crystal  symmetry  system  theory  remark  result
γ-nickel orthosilicate  -  Pt incorporated on the Ni sublattice, substituted fraction x = 1/8  PBEsol  -  substitution energy 3.24 eV
monoclinic intermetallic Zr2VCoCu2  C2/m  -  r2SCAN  -  density of states within about 0.4 eV of the Fermi level 0.997 states/eV per atom; shear modulus (Hill average) 62.29 GPa; Young's modulus (Hill average) 164.9 GPa; energy of mixing from Zr2VCo3 and Zr2VCu3 in the R-3m structure 42.44 meV/atom; Poisson's ratio (Hill average) 0.324; longitudinal speed of sound in a polycrystal 5.539 km/s
monoclinic YRuO4 (yttrium ruthenium oxide)  P21/c  (001) slab, 10.8 Å thick film  r2SCAN  -  work function 4.59 eV
tetragonal intermetallic Nb3In  P4/mmm  Sn incorporated on the In sublattice, substituted fraction x = 1/8  HSE06  -  substitution energy -0.35 eV
TaTi2W4Cr  C2/m  -  r2SCAN  -  density of states within about 0.4 eV of the Fermi level 1.043 states/eV per atom
orthorhombic intermetallic MgLaCd  Cmcm  -  LDA  doubtful: it includes the strain energy of another functional's geometry  formation energy -0.23 eV/atom
trigonal MgPb2Se3 (magnesium lead selenide)  P-3m1  -  HSE06  -  calculated widest gap near the Fermi level 0.876 eV; calculated gap between filled and empty levels 0.876 eV
monoclinic intermetallic Fe5Pt4Pd  C2/m  neutral Pd-on-Pt antisite (next to 8 Fe and 4 Pt), 30-atom cell, chemical potentials of the pure elements  OFR2  doubtful: it includes the strain energy of another functional's geometry  formation energy 0.32 eV